DFT results

At the r2SCAN level, MgLa3O [Pm-3m] (at 2 GPa) shows a volume of 26.0 Å³ per atom. According to LDA, AgPd₇ [Fm3̄m] has a volume of 14.3 Å³ per atom.